{"formula": "interstitial H in amorphous In-Ga-O with an In/Ga atomic ratio of 3/1", "case": "simulation cell of 180 atoms, sample ID 7, Fermi level at the conduction band bottom, energies vs. ½H2", "xc": "HISS", "remark": "a learned potential made the glass; not checked against measurements; includes a lasting rearrangement of the glass", "ΔE_f of OH adjacent to two trapped electrons at its lowest-energy site (q = -1) [eV]": 0.15}
{"formula": "amorphous indium gallium magnesium oxide (In:Ga:Mg = 1:1:1 in atomic ratio) with interstitial hydrogen", "case": "simulation cell of 154 atoms, sample ID 1, Fermi level at the conduction band bottom, energies vs. ½H2", "xc": "DFT-r2SCAN", "remark": "a learned potential made the glass; not checked against measurements; corrected for the glass's own relaxation", "formation energy at the most stable site in charge state +1 [eV]": -0.78}
{"formula": "amorphous indium tin zinc oxide (In:Sn:Zn = 4:1:1 in atomic ratio) with interstitial hydrogen", "case": "simulation cell of 150 atoms, sample ID 3, Fermi level at the conduction band bottom, energies vs. ½H2", "xc": "HISS", "remark": "a learned potential made the glass; not checked against measurements; includes a lasting rearrangement of the glass", "ΔE_f of OH adjacent to two trapped electrons at its lowest-energy site (q = -1) [eV]": 0.01}
{"formula": "interstitial H in amorphous In-Sn-O with an In/Sn atomic ratio of 5/1", "case": "simulation cell of 155 atoms, sample ID 3, Fermi level at the conduction band bottom, energies vs. ½H2", "xc": "HISS", "remark": "a learned potential made the glass; not checked against measurements", "formation energy at the most stable site in charge state +1 [eV]": -1.42, "most-stable-site formation energy (charge -1, only hydridic H counted at -1) [eV]": 0.69}
{"formula": "interstitial H in amorphous In-Ti-O with an In/Ti atomic ratio of 5/1", "case": "simulation cell of 155 atoms, sample ID 5, Fermi level at the conduction band bottom, energies vs. ½H2", "xc": "HISS", "remark": "a learned potential made the glass; not checked against measurements; includes a lasting rearrangement of the glass", "ΔE_f of OH adjacent to two trapped electrons at its lowest-energy site (q = -1) [eV]": -0.09}
{"formula": "interstitial H in amorphous In-Al-Zn oxide (In:Al:Zn = 3:1:2)", "case": "154-atom sample no. 3, Fermi level at the conduction band minimum, against ½H2", "xc": "DD-PBE0", "remark": "a learned potential made the glass; not checked against measurements", "formation energy at the most stable site in charge state +1 [eV]": -0.89, "most-stable-site formation energy (charge -1, only hydridic H counted at -1) [eV]": 0.33, "ΔE_f of OH adjacent to two trapped electrons at its lowest-energy site (q = -1) [eV]": -0.19}
{"formula": "interstitial H in amorphous In-Ga-Sn-Zn oxide (In:Ga:Sn:Zn = 2:1:1:2)", "case": "145-atom sample no. 2, Fermi level at the conduction band minimum, against ½H2", "xc": "HSE06 (relaxed in HSE06)", "remark": "a learned potential made the glass; not checked against measurements", "formation energy at the most stable site in charge state +1 [eV]": -1.05, "most-stable-site formation energy (charge -1, only hydridic H counted at -1) [eV]": 1.34, "ΔE_f of OH adjacent to two trapped electrons at its lowest-energy site (q = -1) [eV]": 0.37}
{"formula": "interstitial H in amorphous In-Si-O with an In/Si atomic ratio of 5/1", "case": "simulation cell of 155 atoms, sample ID 1, Fermi level at the conduction band bottom, energies vs. ½H2", "xc": "DFT-HSE06", "remark": "a learned potential made the glass; not checked against measurements; includes a lasting rearrangement of the glass", "ΔE_f of OH adjacent to two trapped electrons at its lowest-energy site (q = -1) [eV]": 0.12}
{"formula": "V_O in amorphous In-Zn-O (In:Zn = 1:2 at. ratio)", "case": "simulation cell of 156 atoms, sample ID 5, Fermi level at the conduction band bottom, energies vs. ½O2", "xc": "HISS", "remark": "a learned potential made the glass; not checked against measurements", "formation energy at the most stable site in charge state +2 [eV]": 2.38}
{"formula": "interstitial H in amorphous In-Si-O with an In/Si atomic ratio of 14/1", "case": "simulation cell of 152 atoms, sample ID 3, Fermi level at the conduction band bottom, energies vs. ½H2", "xc": "HISS", "remark": "a learned potential made the glass; not checked against measurements; includes a lasting rearrangement of the glass", "ΔE_f of OH adjacent to two trapped electrons at its lowest-energy site (q = -1) [eV]": 0.01}
{"formula": "amorphous indium tin zinc oxide (In:Sn:Zn = 3:1:2 in atomic ratio) with interstitial hydrogen", "case": "simulation cell of 145 atoms, sample ID 6, Fermi level at the conduction band bottom, energies vs. ½H2", "xc": "DFT-r2SCAN", "remark": "a learned potential made the glass; not checked against measurements", "formation energy at the most stable site in charge state +1 [eV]": -1.41, "most-stable-site formation energy (charge -1, only hydridic H counted at -1) [eV]": 1.16}